Simulation summary

the protonolysis reaction Ga(CH3)3(g) + CH3SH(g) → Ga(CH3S)(CH3)2(g) + CH4(g) was studied in ωB97X-D3(BJ), where its Ga-S distance (new bond in the first product) equals 2.20 Å, its Ga-S Mayer bond order (new bond in the first product) equals 1.16, its Hirshfeld charge on the Ga in the first product equals 0.46 e, its H-C distance (new bond in the second product) equals 1.10 Å and its H-C Mayer bond order (new bond in the second product) equals 1.00.